First-principles data

Calculations on rhombohedral SrSiF (space group R-3m, no. 166) with PBEsol yield a reciprocal of the direction-averaged inverse hole effective mass of 1.119 mₑ, an arithmetic mean of the Voigt and Reuss shear moduli of 39.71 GPa, an E_VRH of 98.84 GPa, a VRH Poisson's ratio of 0.244 and a polycrystalline P-wave velocity of 5.571 km/s.